First-principles data

At the DFT (LDA) level, Ba2SnPbO6 (space group P4/mmm) (remark: doubtful) shows a density of states within about 0.2 eV of the Fermi level of 0.057 states/eV per atom.

At the RPBE level, ordered Cd0.5Zn0.5O (space group P-4m2) shows a volume of 15 Å³ per atom.

At the MACE-MPA-0 (machine-learned potential) level, Ba2FeTaO6 (space group P4/mmm) shows a volume of 14 Å³ per atom.

According to PET-MAD-S 1.6 (machine-learned potential), ordered Ga0.5Al0.5P (space group P3m1) has a lowest optical phonon at the zone centre (negative if imaginary) of 97.24 cm⁻¹.

At the DFT (LDA) level, Fe2CoNi (space group Pmmm) (-1% [010] uniaxial strain) (remark: doubtful) shows a volume of 10 Å³ per atom.

At the MACE-MPA-0 (machine-learned potential) level, 4H-Ge (under biaxial strain of +0.75% in the (10-10) plane) (remark: without LO-TO splitting) shows a top optical phonon of 270 cm⁻¹. As measured, unstrained Ge (diamond, Fd-3m) has a highest zone-centre phonon of 300.7 cm⁻¹ (single crystal, 298 K, Raman scattering).

According to DFT (PBE), a 2D sheet of SnO (in-plane strain: -1%, biaxial) has an energy relative to the unstrained cell of 0.875 meV/atom and a mean in-plane stress, positive in tension of -0.420 N/m.

At the DFT (LDA) level, Pb2TiTaO6 (space group P4/mmm) shows a density of 9.951 g/cm³, a mean distance to the nearest neighbour of 2.114 Å, a lattice constant a of 3.950 Å, a lattice constant c of 7.907 Å and a mean distance from the Ta site to its 6 nearest neighbours of 1.976 Å.

According to DFT (r2SCAN), BeLa2Sb2Te (space group P-6m2) has a mean electron mass of 0.58 electron masses.

According to DFT (PBEsol), CdHgSTe (space group R3m) has a lowest optical phonon at the zone centre (negative if imaginary) of 23.23 cm⁻¹.

At the DFT (LDA) level, ordered ZnTe0.75Se0.25 (space group P-43m) shows a mean electron mass of 0.09 electron masses.

According to DFT (r2SCAN), GaY2BN4 (space group Pm) has a calculated band gap of 2.1 eV.